| Compound | Case | Theory | Remark | Result |
|---|---|---|---|---|
| clean Ru(0001) surface | surface Ru atom (bonded to 9 Ru, and to 2 C of the adsorbate; 0.1 Å above the adsorbate-free surface's top heavy atom; one of 3 alike) beside intact adsorbed benzaldehyde, coverage 0.99 per nm² | r2SCAN on r2SCAN+rVV10 geometries | - | Bader charge of Ru (ground state) 0.08 e; Bader charge of Ru (with the core hole, counting its charge) -0.21 e; range of the initial-state Ru 3d5/2 shifts over the like atoms (highest less lowest) 0.09 eV |
| bare (110) face of RuAl | surface Ru atom (bonded to H, 6 Al and 4 Ru, and to C of the adsorbate; 0.1 Å above the adsorbate-free surface's top heavy atom; one of 2 alike) beside reacted GaEt3 (split into C2H5Ga (on Al and Ru) and 2 × C2H5 (on Ru)), coverage 1.00 per nm² | r2SCAN on r2SCAN+rVV10 geometries | other products may be lower | Bader charge of Ru (ground state) -1.67 e; Bader charge of Ru (with the core hole, counting its charge) -1.51 e |